Simulation summary

When rhombohedral ordered InP0.25Sb0.75 (space group R3m) is calculated with DFT-LDA, the electronic density of states near the Fermi level (within about 0.2 eV) is 0.053 states/eV per atom. We ran r2SCAN+rVV10 on tetragonal ZrTlAl2 (space group P4/mmm) and found that its electronic density of states near the Fermi level (within about 0.2 eV) is 0.521 states/eV per atom. When Cu2Ga2Se2TeS (space group P1) is calculated with PET-OMAD-S (machine-learned potential), the atomic volume is 21.9 Å3/atom. We ran HSE06 hybrid DFT on orthorhombic Sc3In5 (space group Cmmm) and found that its bulk modulus K is 68 GPa. When orthorhombic PuRuB4 (space group Cmmm) (under uniaxial strain of +3% in the [010] direction) is calculated with DFT-LDA (remark: not the ground state), the total magnetic moment per atom is 0.73 Bohr magnetons per atom. When HgV2O6 (space group Amm2) is calculated with HSE06 hybrid DFT, the theoretical Eg is 2.83 eV. We ran r2SCAN meta-GGA on tetragonal Sc5FePd4 (space group P4/mmm) and found that its atomic volume is 17.2 Å3/atom. We ran DFT-LDA on tetragonal YCu2GeP (space group I4mm) (fixed YRu2GeP cell) (remark: doubtful) and found that its electronic density of states near the Fermi level (within about 0.2 eV) is 0.415 states/eV per atom.